trigonal InAl3N4 (space group P3m1), (11-20) slab, 8.0 Å slab by r2SCAN -> surface formation energy 1.85 J/m2